Simulation summary

(110) Co2Ni7Pt2 surface [C2/m, No. 12], film thickness 9.7 Å / GGA-PBEsol / magnetic moment: 0.83 Bohr magnetons per atom
CuMnNi2 [I4/mmm, No. 139] / HSE06 hybrid DFT / magnetic moment: 1.23 Bohr magnetons per atom
(100) Co3Ni surface [I4/mmm, No. 139], film thickness 3.5 Å / r2SCAN meta-GGA / magnetic moment: 1.66 Bohr magnetons per atom
(10-10) Co5W surface [P-62m, No. 189], film thickness 3.8 Å / GGA-PBEsol / magnetic moment: 1.00 Bohr magnetons per atom
Co2In3 [P-3m1], (10-10) surface, 11.3 Å film / GGA-PBEsol / magnetic moment: 0.16 Bohr magnetons per atom
Co4RuZr5 [P4/mmm, No. 123] / HSE06 hybrid DFT / magnetic moment: 0.42 Bohr magnetons per atom
(010) GeTaV surface [Pnma, No. 62], film thickness 5.1 Å / GGA-PBEsol / magnetic moment: 0.21 Bohr magnetons per atom
Fe6Ge4Sc [R-3m, No. 166] / r2SCAN meta-GGA (remark: not the ground state) / magnetic moment: 1.43 Bohr magnetons per atom